Computed values

Task: estimate the HSE06 result for interstitial Cr in MgZnSe$_{2}$ (space group P-4m2, no. 115) (an ordered alloy) (remark: a lower state may be missing; this method missed its lab check on levels).
Answer: no-phonon line energy for electron trapping by the defect in charge state +2 2.05 eV, lattice reorganization energy λ (e⁻ capture, initial q = +2) 0.71 eV, E$_{em}$ (radiative e⁻ capture, initial charge +2) 1.34 eV and free-to-bound emission linewidth at 300 K (electron capture in charge state +2) 0.46 eV

Q: What does r2SCAN with HSE06 band edges give for interstitial Ni in MgZnO$_{2}$ (space group Pmc2$_{1}$, no. 26) (an ordered alloy) (remark: a lower state may be missing; an unsure finite-size correction)?
A: The E$_{ZPL}$ (hole capture, initial charge +1) is 2.43 eV, the lattice relaxation energy for hole capture by the +1 charge state is 1.86 eV and the classical activation energy for non-radiative capture of a hole by the defect with charge +1 is 0.04 eV.

Q: What does HSE06 give for an Er dopant on a Mo site in 2H-MoTe$_{2}$ (space group P6$_{3}$/mmc, no. 194) (remark: the carriers may be the host's own; not checked against measurements)?
A: The no-phonon line energy for electron trapping by the defect in charge state 0 is 0.81 eV, the lattice reorganization energy λ (e⁻ capture, initial q = 0) is 0.04 eV, the E$_{em}$ (radiative e⁻ capture, initial charge 0) is 0.76 eV and the free-to-bound emission linewidth at 300 K (electron capture in charge state 0) is 0.11 eV.

Task: estimate the DD-RSH-CAM result for Hf on In's site in InAl3As4 (space group P-43m) (an ordered alloy) (remark: this method missed its lab check on levels).
Answer: E$_{ZPL}$ (hole capture, initial charge 0) 1.73 eV, lattice relaxation energy for hole capture by the 0 charge state 0.10 eV, PL peak position for radiative hole capture by the 0 charge state 1.63 eV and 300 K emission peak width (FWHM) for capture of a VBM hole by the 0 charge state 0.17 eV

Q: What does r2SCAN with HSE06 band edges give for a Co dopant on a Dy site in cubic Dy$_{2}$O$_{3}$ (on the 8a site with 6 O neighbours at a mean 2.28 Å) (remark: this method missed its lab check on levels)?
A: The no-phonon line energy for electron trapping by the defect in charge state 0 is 3.03 eV, the lattice reorganization energy λ (e⁻ capture, initial q = 0) is 0.87 eV, the average phonon energy for electron capture in charge state 0 is 59 meV, the lower bound on the Huang–Rhys factor S for electron capture in charge state 0 is 14.7, the classical electron capture barrier for charge state 0 is 1.35 eV and the free-to-bound emission linewidth at 300 K (electron capture in charge state 0) is 0.59 eV.

Task: estimate the DD-RSH-CAM result for an Ir dopant on a Ga site in GaSb-I (remark: an unsure finite-size correction).
Answer: E$_{ZPL}$ (hole capture, initial charge -1) 0.58 eV, lattice relaxation energy for hole capture by the -1 charge state 0.15 eV, average phonon energy ⟨ħω⟩ for hole trapping at a defect of charge -1 18 meV, lower-bound estimate of the Huang–Rhys parameter S for hole trapping in charge state -1 8.2, classical activation energy for non-radiative capture of a hole by the defect with charge -1 0.33 eV and PL peak position for radiative hole capture by the -1 charge state 0.44 eV

Q: What does DD-RSH-CAM give for Ce on Hf's site in HfZrO4 (space group Cmmm) (remark: not checked against measurements)?
A: The E$_{ZPL}$ (hole capture, initial charge -1) is 4.16 eV, the lattice relaxation energy for hole capture by the -1 charge state is 1.30 eV, the average phonon energy ⟨ħω⟩ for hole trapping at a defect of charge -1 is 80 meV, the lower-bound estimate of the Huang–Rhys parameter S for hole trapping in charge state -1 is 16.3, the classical activation energy for non-radiative capture of a hole by the defect with charge -1 is 1.58 eV and the PL peak position for radiative hole capture by the -1 charge state is 2.86 eV.

Task: estimate the r2SCAN with HSE06 band edges result for a Hf dopant on a Zn site in MgZn$_{3}$Se$_{4}$ (space group P-43m, no. 215) (an ordered alloy).
Answer: E$_{ZPL}$ (hole capture, initial charge +1) 1.86 eV, lattice relaxation energy for hole capture by the +1 charge state 0.29 eV, average phonon energy ⟨ħω⟩ for hole trapping at a defect of charge +1 26 meV, lower-bound estimate of the Huang–Rhys parameter S for hole trapping in charge state +1 11.2, classical activation energy for non-radiative capture of a hole by the defect with charge +1 2.17 eV and 300 K emission peak width (FWHM) for capture of a VBM hole by the +1 charge state 0.30 eV

Task: estimate the DD-RSH-CAM result for an As dopant on a Se site in MgZn$_{7}$Se$_{8}$ (space group F-43m, no. 216) (an ordered alloy, on the 16e site with 4 Zn neighbours at a mean 2.47 Å) (remark: a charge may not be stable; this method missed its lab check on levels).
Answer: no-phonon line energy for electron trapping by the defect in charge state 0 2.18 eV, lattice reorganization energy λ (e⁻ capture, initial q = 0) 0.46 eV, average phonon energy for electron capture in charge state 0 24 meV, lower bound on the Huang–Rhys factor S for electron capture in charge state 0 19.0, classical electron capture barrier for charge state 0 1.60 eV and E$_{em}$ (radiative e⁻ capture, initial charge 0) 1.72 eV

Q: What does r2SCAN with HSE06 band edges give for interstitial W in ZrSiO$_{4}$ (space group I4$_{1}$/amd, no. 141) (remark: a lower state may be missing; an unsure finite-size correction)?
A: The no-phonon line energy for electron trapping by the defect in charge state +3 is 3.41 eV, the lattice reorganization energy λ (e⁻ capture, initial q = +3) is 0.87 eV, the average phonon energy for electron capture in charge state +3 is 77 meV, the lower bound on the Huang–Rhys factor S for electron capture in charge state +3 is 11.3, the classical electron capture barrier for charge state +3 is 1.85 eV and the free-to-bound emission linewidth at 300 K (electron capture in charge state +3) is 0.64 eV.

Q: What does r2SCAN with HSE06 band edges give for a Co dopant on a Ge site in quartz-type GeO$_{2}$ (remark: this method missed its lab check on levels)?
A: The E$_{ZPL}$ (hole capture, initial charge -1) is 3.36 eV, the lattice relaxation energy for hole capture by the -1 charge state is 0.75 eV, the average phonon energy ⟨ħω⟩ for hole trapping at a defect of charge -1 is 80 meV, the lower-bound estimate of the Huang–Rhys parameter S for hole trapping in charge state -1 is 9.4, the classical activation energy for non-radiative capture of a hole by the defect with charge -1 is 2.26 eV and the 300 K emission peak width (FWHM) for capture of a VBM hole by the -1 charge state is 0.61 eV.

Task: estimate the DD-RSH-CAM result for a Pt dopant on an Al site in Al$_{4}$Sb$_{3}$As (space group P-43m, no. 215) (an ordered alloy).
Answer: E$_{ZPL}$ (hole capture, initial charge -1) 0.76 eV, lattice relaxation energy for hole capture by the -1 charge state 0.15 eV, average phonon energy ⟨ħω⟩ for hole trapping at a defect of charge -1 24 meV, lower-bound estimate of the Huang–Rhys parameter S for hole trapping in charge state -1 6.3, classical activation energy for non-radiative capture of a hole by the defect with charge -1 0.60 eV and PL peak position for radiative hole capture by the -1 charge state 0.60 eV

Q: What does r2SCAN with HSE06 band edges give for an As dopant on a Zn site in ordered inverse spinel Zn$_{2}$SnO$_{4}$ (space group P4$_{1}$22, no. 91) (on the 4a site with 6 O neighbours at a mean 2.13 Å)?
A: The E$_{ZPL}$ (hole capture, initial charge +1) is 1.82 eV, the lattice relaxation energy for hole capture by the +1 charge state is 1.03 eV, the average phonon energy ⟨ħω⟩ for hole trapping at a defect of charge +1 is 57 meV, the lower-bound estimate of the Huang–Rhys parameter S for hole trapping in charge state +1 is 18.1, the classical activation energy for non-radiative capture of a hole by the defect with charge +1 is 0.15 eV and the 300 K emission peak width (FWHM) for capture of a VBM hole by the +1 charge state is 0.63 eV.

Q: What does DD-RSH-CAM give for a Pb dopant on an Al site in InAl$_{7}$N$_{8}$ (space group Cm, no. 8) (an ordered alloy, on the 2a site with 4 N neighbours at a mean 1.91 Å) (remark: a charge may not be stable; this method missed its lab check on levels)?
A: The E$_{ZPL}$ (hole capture, initial charge 0) is 3.58 eV, the lattice relaxation energy for hole capture by the 0 charge state is 0.88 eV, the average phonon energy ⟨ħω⟩ for hole trapping at a defect of charge 0 is 72 meV, the lower-bound estimate of the Huang–Rhys parameter S for hole trapping in charge state 0 is 12.3, the classical activation energy for non-radiative capture of a hole by the defect with charge 0 is 2.09 eV and the PL peak position for radiative hole capture by the 0 charge state is 2.71 eV.

Task: estimate the r2SCAN with HSE06 band edges result for interstitial Au in rutile MgF2 (space group P42/mnm) (remark: a lower state may be missing).
Answer: E$_{ZPL}$ (hole capture, initial charge -1) 5.65 eV, lattice relaxation energy for hole capture by the -1 charge state 1.83 eV and 300 K emission peak width (FWHM) for capture of a VBM hole by the -1 charge state 0.81 eV

Task: estimate the r2SCAN with HSE06 band edges result for a Cr dopant on a Pb site in orthorhombic PbZrO$_{3}$ (on the 4g site with 4 O neighbours at a mean 2.50 Å) (remark: this method missed its lab check on levels).
Answer: E$_{ZPL}$ (hole capture, initial charge 0) 2.45 eV and lattice relaxation energy for hole capture by the 0 charge state 1.73 eV

Task: estimate the HSE06 result for P on Al's site in Al8SbAs7 (space group F-43m) (an ordered alloy, on the 16e site with 3 As + 1 Sb neighbours at a mean 2.49 Å).
Answer: no-phonon line energy for electron trapping by the defect in charge state +2 0.96 eV, lattice reorganization energy λ (e⁻ capture, initial q = +2) 0.23 eV, average phonon energy for electron capture in charge state +2 31 meV, lower bound on the Huang–Rhys factor S for electron capture in charge state +2 7.5, classical electron capture barrier for charge state +2 0.58 eV and E$_{em}$ (radiative e⁻ capture, initial charge +2) 0.73 eV

Task: estimate the DD-RSH-CAM result for an Ir dopant on an Al site in ScAl$_{7}$N$_{8}$ (space group Cm, no. 8) (an ordered alloy, on the 2a site with 4 N neighbours at a mean 1.91 Å).
Answer: no-phonon line energy for electron trapping by the defect in charge state +1 3.12 eV, lattice reorganization energy λ (e⁻ capture, initial q = +1) 0.80 eV, average phonon energy for electron capture in charge state +1 80 meV, lower bound on the Huang–Rhys factor S for electron capture in charge state +1 10.0, classical electron capture barrier for charge state +1 1.69 eV and E$_{em}$ (radiative e⁻ capture, initial charge +1) 2.33 eV

Task: estimate the HSE06 result for a Cd dopant on an Al site in GaAl$_{3}$P$_{4}$ (space group P-43m, no. 215) (an ordered alloy) (remark: not converged with the cell's size; not checked against measurements).
Answer: no-phonon line energy for electron trapping by the defect in charge state 0 2.10 eV, lattice reorganization energy λ (e⁻ capture, initial q = 0) 0.23 eV, average phonon energy for electron capture in charge state 0 35 meV, lower bound on the Huang–Rhys factor S for electron capture in charge state 0 6.5, classical electron capture barrier for charge state 0 3.88 eV and E$_{em}$ (radiative e⁻ capture, initial charge 0) 1.87 eV

Task: estimate the r2SCAN with HSE06 band edges result for interstitial Al in hexagonal La$_{2}$O$_{3}$ (remark: a lower state may be missing; a charge may not be stable).
Answer: E$_{ZPL}$ (hole capture, initial charge 0) 4.69 eV, lattice relaxation energy for hole capture by the 0 charge state 0.88 eV, average phonon energy ⟨ħω⟩ for hole trapping at a defect of charge 0 45 meV, lower-bound estimate of the Huang–Rhys parameter S for hole trapping in charge state 0 19.7, classical activation energy for non-radiative capture of a hole by the defect with charge 0 4.09 eV and 300 K emission peak width (FWHM) for capture of a VBM hole by the 0 charge state 0.56 eV

Q: What does r2SCAN with HSE06 band edges give for interstitial Ni in rhombohedral BaTiO$_{3}$ (space group R3m, no. 160) (remark: a lower state may be missing)?
A: The E$_{ZPL}$ (hole capture, initial charge +1) is 2.84 eV, the lattice relaxation energy for hole capture by the +1 charge state is 1.29 eV, the average phonon energy ⟨ħω⟩ for hole trapping at a defect of charge +1 is 60 meV, the lower-bound estimate of the Huang–Rhys parameter S for hole trapping in charge state +1 is 21.6, the classical activation energy for non-radiative capture of a hole by the defect with charge +1 is 0.47 eV and the 300 K emission peak width (FWHM) for capture of a VBM hole by the +1 charge state is 0.72 eV.

Q: What does r2SCAN+rVV10 with HSE06 band edges give for interstitial N in rhombohedral Bi$_{2}$Se$_{3}$ (space group R-3m, no. 166) (remark: a lower state may be missing; this method missed its lab check on levels)?
A: The no-phonon line energy for electron trapping by the defect in charge state +1 is 0.42 eV, the lattice reorganization energy λ (e⁻ capture, initial q = +1) is 0.48 eV and the classical electron capture barrier for charge state +1 is 0.00 eV.

Task: estimate the DD-RSH-CAM result for a Pb dopant on a B site in BN (space group F-43m, no. 216) (remark: not converged with the cell's size; this method missed its lab check on levels).
Answer: E$_{ZPL}$ (hole capture, initial charge 0) 5.48 eV, lattice relaxation energy for hole capture by the 0 charge state 0.60 eV, average phonon energy ⟨ħω⟩ for hole trapping at a defect of charge 0 135 meV, lower-bound estimate of the Huang–Rhys parameter S for hole trapping in charge state 0 4.5, classical activation energy for non-radiative capture of a hole by the defect with charge 0 9.94 eV and PL peak position for radiative hole capture by the 0 charge state 4.88 eV

Q: What does r2SCAN+rVV10 with HSE06 band edges give for a P dopant on a Ge site in Ge$_{4}$SeS$_{3}$ (space group P-1, no. 2) (an ordered alloy, on the 2i site with 2 S + 1 Se neighbours at a mean 2.47 Å) (remark: this method missed its lab check on levels)?
A: The no-phonon line energy for electron trapping by the defect in charge state 0 is 0.85 eV, the lattice reorganization energy λ (e⁻ capture, initial q = 0) is 0.63 eV, the average phonon energy for electron capture in charge state 0 is 13 meV, the lower bound on the Huang–Rhys factor S for electron capture in charge state 0 is 46.5 and the classical electron capture barrier for charge state 0 is 0.02 eV.

Task: estimate the DD-RSH-CAM result for interstitial Mo in Al$_{7}$BN$_{8}$ (space group Cm, no. 8) (an ordered alloy) (remark: a lower state may be missing; this method missed its lab check on levels).
Answer: no-phonon line energy for electron trapping by the defect in charge state +1 2.98 eV, lattice reorganization energy λ (e⁻ capture, initial q = +1) 0.82 eV, average phonon energy for electron capture in charge state +1 107 meV, lower bound on the Huang–Rhys factor S for electron capture in charge state +1 7.7, classical electron capture barrier for charge state +1 1.41 eV and E$_{em}$ (radiative e⁻ capture, initial charge +1) 2.16 eV

Q: What does DD-RSH-CAM give for interstitial Ni in In$_{4}$AsP$_{3}$ (space group P-43m, no. 215) (an ordered alloy) (remark: a lower state may be missing; this method missed its lab check on levels)?
A: The E$_{ZPL}$ (hole capture, initial charge +1) is 0.69 eV.

Q: What does HSE06 give for Mo on Ga's site in GaAlSb2 (space group P-4m2) (an ordered alloy)?
A: The no-phonon line energy for electron trapping by the defect in charge state +1 is 0.62 eV, the lattice reorganization energy λ (e⁻ capture, initial q = +1) is 0.15 eV, the average phonon energy for electron capture in charge state +1 is 19 meV, the lower bound on the Huang–Rhys factor S for electron capture in charge state +1 is 8.1, the classical electron capture barrier for charge state +1 is 0.36 eV and the E$_{em}$ (radiative e⁻ capture, initial charge +1) is 0.47 eV.

Task: estimate the DD-RSH-CAM result for a H dopant on a N site in Si$_{2}$CN$_{4}$ (space group Aea2, no. 41) (on the 8b site with 1 C neighbours at a mean 1.21 Å) (remark: a charge may not be stable; the carriers may be the host's own).
Answer: E$_{ZPL}$ (hole capture, initial charge -3) 7.14 eV, lattice relaxation energy for hole capture by the -3 charge state 2.08 eV, PL peak position for radiative hole capture by the -3 charge state 5.07 eV and 300 K emission peak width (FWHM) for capture of a VBM hole by the -3 charge state 1.05 eV

Q: What does r2SCAN+rVV10 with HSE06 band edges give for a Pb dopant on a Cd site in Mg$_{3}$CdTe$_{4}$ (space group P-43m, no. 215) (an ordered alloy)?
A: The no-phonon line energy for electron trapping by the defect in charge state +1 is 1.92 eV, the lattice reorganization energy λ (e⁻ capture, initial q = +1) is 0.23 eV, the average phonon energy for electron capture in charge state +1 is 25 meV, the lower bound on the Huang–Rhys factor S for electron capture in charge state +1 is 9.3, the classical electron capture barrier for charge state +1 is 3.14 eV and the free-to-bound emission linewidth at 300 K (electron capture in charge state +1) is 0.27 eV.

Task: estimate the r2SCAN with HSE06 band edges result for interstitial Ag in hafnon (HfSiO$_{4}$) (remark: a lower state may be missing; the carriers may be the host's own).
Answer: E$_{ZPL}$ (hole capture, initial charge -1) 5.02 eV, lattice relaxation energy for hole capture by the -1 charge state 1.87 eV, average phonon energy ⟨ħω⟩ for hole trapping at a defect of charge -1 49 meV, classical activation energy for non-radiative capture of a hole by the defect with charge -1 1.34 eV and 300 K emission peak width (FWHM) for capture of a VBM hole by the -1 charge state 0.83 eV

Q: What does HSE06 give for a Nb dopant on an Al site in B3 AlSb?
A: The E$_{ZPL}$ (hole capture, initial charge -1) is 1.41 eV, the lattice relaxation energy for hole capture by the -1 charge state is 0.80 eV, the PL peak position for radiative hole capture by the -1 charge state is 0.61 eV and the 300 K emission peak width (FWHM) for capture of a VBM hole by the -1 charge state is 0.48 eV.

Q: What does DD-RSH-CAM give for an Ir dopant on a Ga site in Ga$_{7}$AlAs$_{8}$ (space group F-43m, no. 216) (an ordered alloy, on the 4a site with 4 As neighbours at a mean 2.46 Å)?
A: The E$_{ZPL}$ (hole capture, initial charge -1) is 0.99 eV.